Computed values

DFT-r2SCAN gives orthorhombic Ag3AsS4 [Pmn21] a density of 4.84 g/cm³, an energy above competing phases of -2 meV/atom and a cohesive energy of 3.06 eV/atom. DFT-r2SCAN predicts that monoclinic MgCaSrSi2O7 [P21] has a density of 3.34 g/cm³, an energy above competing phases of 11 meV/atom and a cohesive energy of 6.13 eV/atom.